According to GGA-PBEsol, the band of the symmetric C-H stretch of CH2 bonded to C and Zn (one mode per cell) at the reacting site before the step ZnEt* → Zn* + Et* (earlier: ZnEt2 dissociates at its bond to Et) on pristine Ru(0001) (simulation cell of 1.0 nm²) (remark: not checked against measurements) has an IR intensity per cell with the field normal to the surface of 3.1 km/mol.
At the r2SCAN meta-GGA level, an O atom (bonded to 3 In and 1 Zn; 3.07 Å from the defect) at an O vacancy (charge 0; the missing O was bonded to 2 In and 1 Zn; nearest metals In at 1.7 Å, In at 1.9 Å, Zn at 2.0 Å, Zn at 2.9 Å and Ga at 3.6 Å) in amorphous In-Ga-Zn-O (In:Ga:Zn = 2:1:2) (remark: such values missed their lab check; a learned potential made the glass; the sign means little, as η is near 1) shows an electric quadrupole coupling constant C_Q of the O-17 nucleus of -1.99 MHz and an EFG tensor asymmetry of 0.96.
At the r²SCAN + T-matrix level, a Si_N center in α-GaN (q = -1) (remark: not checked against measurements; the defect's scattering is probably a little low; a charged defect's resonance can depend on the cell's size; the change in the bonds probably reaches beyond the atoms calculated) shows a ν_res, lowest resonant scattering frequency of phonons, sharp or broad, from phase shifts of 4.0 THz.
According to RPBE//r²SCAN+rVV10, the ligand transfer O* + MoF6 → O-MoF5* + F*, which hands F to a top Ti atom (originally bonded to 5 O) on clean TiO2(110) (rutile) (cell area 1.15 nm²) (remark: not checked against measurements; a barrierless path may exist; its electronic state is in doubt; sensitive to the slab's thickness) has an activation barrier relative to the adsorbed state of 0.41 eV and an Ea,overall (largest rise from any state to a later one) of 0.75 eV.
At the PBEsol on HSE06 geometries level, a Cr_Si center in zinc-blende Si0.5Ge0.5 (an ordered alloy, charge -1, spin 3/2, about C3v symmetry, nucleus: Ge with 4 Si at 2.40 to 2.41 Å, 6.06 Å from the atom with the most spin, mean of 6 alike) (remark: may be spin-contaminated; the isotropic part lacks core polarization) shows an isotropic ⁷³Ge hyperfine constant of 0.18 MHz and a uniaxial part (A∥ − A_iso)/2 of the Ge-73 hyperfine tensor of 0.20 MHz.
According to r²SCAN with a full core hole, an O atom (of a hydroxyl; neighbours Ga at 1.90 Å (which has 4 O), Ga at 2.24 Å (5 O), Zn at 2.28 Å (4 O); H at 0.979 Å; 0.98 Å from the defect) at interstitial H (charge +1; as a hydroxyl; nearest metals Ga at 2.4 Å, Zn at 2.5 Å, Zn at 2.5 Å, Zn at 2.7 Å and Zn at 2.7 Å) in amorphous Ga-Zn oxide (Ga:Zn = 1:2) (1 eV broadening, energy scale calibrated to ZnO's measured peak) (remark: such values missed their lab check; a learned potential made the glass; includes a lasting rearrangement of the glass) has an E_onset (O K-edge, σ = 0.25 Mb) of 533.77 eV, a center of mass of the O K-edge XAS spectrum between 528 and 548 eV of 539.46 eV and an O K-edge absorption peak energy (single peak) of 538.3 eV.
At the r²SCAN molecular dynamics level, the recoil ejection of SiO(CH3) from the surface of α-cristobalite SiO2(101) with 4.9 OCH3 per nm² (kick along the outward normal to the group SiO(CH3) as a whole, which has 3 Si-O bonds to the surface and whose Si lies 3.33 Å below the highest atom, 1.63 nm² cell at 0 K, one trajectory after a recoil of 31.68 eV) shows a net spin moment inside the atomic spheres of the SiO(CH3) at 49.55 fs of 0.01 Bohr magnetons, a net spin moment inside the atomic spheres of the SiO(CH3) at 58.26 fs of 0.00 Bohr magnetons, a net spin moment inside the atomic spheres of the SiO(CH3) at 67.58 fs of 0.09 Bohr magnetons and a net spin moment inside the atomic spheres of the SiO(CH3) at 77.88 fs of 0.13 Bohr magnetons.
At the HSE06 hybrid DFT level, the Ga_Si–Cl_C center in 4H-SiC (P63mc) (4H polytype, charge -1, spin 1/2, on the hexagonal site of C and the hexagonal site of Si, about C1 symmetry, nucleus: Ga with 3 C at 1.93 to 1.94 Å and 1 Cl at 2.32 Å, part of the defect, 3.83 Å from the atom with the most spin) shows an e²qQ/h for ⁶⁹Ga of 95.3 MHz, an asymmetry parameter of the electric-field-gradient (EFG) tensor of 0.04 and a spin density integrated over the atom's Voronoi cell of 0.000 electrons.
At the HSE06 on r²SCAN+rVV10 geometries level, Ga-substituted polar orthorhombic Hf0.25Zr0.75O2 with Ga on 12.5% of cation sites and 3.12% of the O sites vacant to compensate it (zero stress, one Zr21Hf7Ga4O62 SQS supercell, coherent switching, oxygen moving across the cation planes, Pbcm pathway) (remark: the polar phase is strongly distorted; includes an atom's hop to another site) shows a computed energy band gap (at the transition state) of 5.03 eV.
According to PBEsol on r²SCAN+rVV10 geometries, the short-circuited Rh/PbTiO3/Rh heterostructure (tetragonal P4mm film, all layers (001)-oriented) (16 cation planes thick, ending in TiO2 below and PbO above, fcc Rh strained to fit the film, abrupt single-domain model, at the bottom electrode) (remark: the same calculation in r2SCAN+rVV10 missed its lab check; carriers spilled into the film in r2SCAN+rVV10, so barriers and fields reflect a pinned band edge, not the interface; includes any change in the interface's bonding) has a change in electron Schottky barrier height on polarization reversal (P away from minus toward the electrode) of 1.09 eV.
According to r2SCAN meta-GGA, SnO2 (P42/mnm) (rutile-type structure, uniaxial tension along [100], other stresses relaxed) (remark: this method missed its lab check; in r2SCAN an instability sets in before the peak) has a theoretical tensile strength, taken at the first true-stress peak of 26.7 GPa and a normalised ideal strength σid/E of 0.214.
At the r²SCAN+rVV10//rev-vdW-DF2 level, Ti(CH2)Cl3 adsorbed on the Si/Ti-terminated Ti5Si3(0001) surface (remark: the same calculation in rev-vdW-DF2 missed its lab check; run without spin, with rev-vdW-DF2's change with spin added; the program warned about an electronic state) shows a formation energy ΔEf with respect to solid titanium and gaseous CH4, HCl and H2 of -6.01 eV.
According to r2SCAN meta-GGA, N on O's site next to a vacancy of O in monoclinic HfO2 (P21/c) (on the O site with 3 Hf neighbours at a mean 2.08 Å and the O site with 3 Hf neighbours at a mean 2.08 Å, net spin 0 μB at charge +3 and 1 μB at charge +2, in a metastable form at charge +3) (remark: one charge is never the lowest (negative U); this method missed its lab check) has a charge-state transition level (3+/2+) referenced to the VBM of 0.35 eV and a charge-state transition level (3+/2+) under the CBM of 4.23 eV.
According to r2SCAN meta-GGA, an H atom (neighbours In at 1.86 Å (which has 3 O), In at 1.88 Å (5 O); nearest O at 2.56 and 2.66 Å) at an O vacancy with one H 2.3 Å away (charge -1; as H on metal; the missing O was bonded to 2 In and 2 Ga; the metals nearest to the vacant site are In at 1.8 Å, Ga at 2.2 Å, In at 2.4 Å, Ga at 2.4 Å and In at 2.8 Å) in amorphous In-Ga-Zn-O (In:Ga:Zn = 3:2:1) (remark: such values missed their lab check, which had only other elements; a learned potential made the glass; metals trap two of the electrons, and in HSE06 such forms are almost never as stable as charge +1) has a nuclear quadrupole coupling constant C_Q of ²H of 0.052 MHz and an EFG tensor asymmetry of 0.55.
At the r2SCAN meta-GGA level, Mn replacing Au at the coherent twin interface with (111) twin plane in Au (Fm-3m) (remark: this method missed its lab check) shows a change in fault energy per 1% of sites, estimated for a dilute random solid solution of -0.1 mJ/m².
At the (RPA+rSE)@PBEsol//r²SCAN+rVV10 level, the reaction N(surface) + 3 HF(g) → 3 F(surface) + NH3(g) on AlN(0001) slab with F at three per four uppermost Al atoms, after 1.0 N per nm² were each swapped for 3 F (cell area 1.00 nm²) (remark: not checked against measurements; a rebuilt layer, which a real surface needn't reach; the polar slab has an unscreened field) shows a ΔEr averaged over coverage from 0 to this value of -4.39 eV.
At the r²SCAN+rVV10 level, Gd-substituted polar orthorhombic Hf0.75Zr0.25O2 with Gd on 6.25% of cation sites and 1.56% of the O sites vacant to compensate it (zero external stress, one Hf23Zr7Gd2O63 SQS supercell, one domain, index 1 for the long axis and 3 for the polar axis, pointing along P relative to fluorite) shows a clamped-ion piezoelectric coefficient e33 of 0.59 C/m2, an internal-strain part of the piezoelectric stress constant e33 of -2.04 C/m2 and an elastic stiffness coefficient C33, clamped-ion contribution of 435 GPa.
At the r²SCAN+rVV10 level, a surface O atom (bonded to 4 Al; level with the adsorbate-free surface's top heavy atom) beside reacted WCl6 (split into Cl5OW (with O from the slab, on Al) and Cl (on Al)) on bare, unpassivated (0001) surface of the α polymorph of Al2O3 (at a coverage of 0.73/nm²) (remark: other products may be lower) shows a length of the shortest oxygen–aluminum bond of 1.73 Å and a length of the longest oxygen–aluminum bond of 2.07 Å.
At the HISS level, Si on Hf's site near the interface of monoclinic HfO2(001) on amorphous SiO2 (1.3 Å into the monoclinic HfO2 from interface 1, at a site bonded to 7 O) (remark: one site in one model; involves a charge at which the stack's own anions bond to each other; the same calculation in HSE06 missed its lab check) shows an effective correlation energy U_eff at charge state +1 of -0.65 eV.
According to ωB97X-D3(BJ), the reactant complex of the gas-phase abstraction CuI + SiCl3 → Cu + SiCl3I (S = 1/2) has a S − ΣS(free reactants) at 298 K, 1 bar of -140.9 J/(mol K), a Cu–Cl bond length (additional bond between the reactants) of 2.35 Å, a Mayer bond index of the additional Cu–Cl bond joining the two reactants of 0.43, a Cu–Si bond length (additional bond between the reactants) of 2.28 Å, a Mayer bond index of the additional Cu–Si bond joining the two reactants of 0.66 and a Hirshfeld charge of the first reactant fragment of 0.01 e.
According to PBEsol on HSE06 geometries, the Li_i–Zn_Si center in c-Si (charge 0, spin 1/2, about C1 symmetry, nucleus: Si with 4 Si at 2.35 to 2.36 Å, 3.81 Å from the atom with the most spin) (remark: probably depends on the cell's size; the isotropic part lacks core polarization) has a ²⁹Si Fermi contact term of -4.99 MHz and an axial component b of the ²⁹Si hyperfine tensor (A∥ = a + 2b) of -2.63 MHz.
At the r2SCAN meta-GGA level, Mg_i in amorphous W39Si23N38 (atom relaxed after insertion at the largest voids, unweighted mean over sites) (remark: not checked against measurements; a learned potential made the glass; the glass settled further at some sites) shows an E_sol (ref. bulk Mg) of -1.15 eV.
At the harmonic transition-state theory on RPBE//rev-vdW-DF2 level, the reaction RhCl(PF3)2* + Al* → Rh(PF3)2* + AlCl* on Rh(100) (remark: a ligand is bound by another atom than usual; the barrier may be far too high, as the path may not begin at the reactant's lowest pose) shows a log10 of the reverse rate constant in s⁻¹ at 300 °C, per site at unit coverages of 5.0.
At the optB88-vdW on rev-vdW-DF2 geometries level, an ordered monolayer of the phosphonic acid C4H11O3P (R-PO(OH)2 → RPO3H* + ½ H2, R = butyl) on clean TiC(100) surface (remark: this kind of calculation missed its lab check) shows a SAM packing density with the lowest energy per adsorbate (3.06 vs 3.57 vs 4.29) of 3.57 molecules/nm².